Computed values

| Crystal | System | Method | Remark | Intrinsic-atomic-orbital (IAO) charge of Si (ground state) [e] |
|---|---|---|---|---|
| SiO$_{2}$/relaxed Si$_{0.25}$Ge$_{0.75}$(001) | Si atom (bonded to 4 O at 1.61 to 1.64 Å; 1.4 Å into the amorphous SiO2 from the interface) in a stack | DFT-HSE06 | one small model of the interface; the alloy is an ordered stand-in | 1.80 |